Calculated properties

trigonal Al<sub>2</sub>CS (P3m1) by PBEsol → heat of formation -0.44 eV atom⁻¹
monoclinic AlInSc<sub>2</sub>N<sub>4</sub> (Cm) by PW91 (remark: doubtful: it includes the strain energy of another functional's geometry) → heat of formation -1.33 eV atom⁻¹
hexagonal Ga<sub>3</sub>CoZn<sub>2</sub>Hf<sub>3</sub> (P-6) by PBEsol → heat of formation -0.41 eV atom⁻¹
Au2SiPSb (Amm2) by r2SCAN (remark: doubtful: it includes the strain energy of another functional's geometry) → heat of formation 0.24 eV atom⁻¹
gamma-GaSe (R3m) by PBE+D4 (remark: doubtful: it includes the strain energy of another functional's geometry) → heat of formation -0.54 eV atom⁻¹ [observed: GaSe (phase not stated): formation enthalpy -161.2 kJ/mol, or -0.8354 eV/atom]
tetragonal ZrHfSi<sub>2</sub>O<sub>8</sub> (I-4m2) by MACE-MPA-0 (machine-learned potential) → heat of formation -3.32 eV atom⁻¹
rhombohedral AlInO<sub>3</sub> (R3c) by PBEsol → heat of formation -2.31 eV atom⁻¹
monoclinic Pd<sub>2</sub>GeSi (P2<sub>1</sub>) by PBEsol → heat of formation -0.43 eV atom⁻¹